Computed values

At the r2SCAN+rVV10 with HSE06 band edges level, TiAl(101) on ThO2(110) (fluorite structure) shows a barrier height Φ_Bn of 2.14 eV. At the r2SCAN+rVV10 with HSE06 band edges level, the Co₂Al₉(101) (P2₁/c)/Ge₂As₂Te₅(0001) (P3̄m1) interface (remark: this method failed a lab check: a barrier's change between two metals on one substrate) shows a barrier height Φ_Bn of 0.116 eV and a barrier height Φ_Bp of 0.336 eV. At the r2SCAN+rVV10 with HSE06 band edges level, the TaSb₂(001) (C2/m)/Gd₂Sn₂O₇(110) (Fd3̄m) interface (remark: this method failed a lab check: a barrier's change between two metals on one substrate; 4f levels left out) shows a barrier height Φ_Bn of 1.96 eV and a barrier height Φ_Bp of 2.60 eV. At the r2SCAN+rVV10 with HSE06 band edges level, the CuMnAs(100) (P4/nmm)/MgCl₂(0001) (P3̄m1) interface (remark: this method failed a lab check: a barrier's change between two metals on one substrate) shows a barrier height Φ_Bn of 1.80 eV and a barrier height Φ_Bp of 5.20 eV.